- low-density amorphous InGaZnO4 (5.24 g/cm³), Ga atom (with a share of the trapped electrons; neighbours O at 1.84, 1.84 and 2.00 Å; nearest metal Ga at 2.42 Å; 3.32 Å from the defect) at interstitial H (charge -1; as a hydroxyl; nearest metals Zn at 2.5 Å, Ga at 2.7 Å, In at 2.9 Å, Ga at 3.3 Å and Ga at 3.6 Å): LAK on r2SCAN geometries (remark: such values missed their lab check; a learned potential made the glass; metals trap two of the electrons, and in HSE06 such forms are almost never as stable as charge +1; includes a lasting rearrangement of the glass) ⁷¹Ga NMR quadrupolar coupling parameter C_Q 26.5 MHz, quadrupole asymmetry parameter η 0.37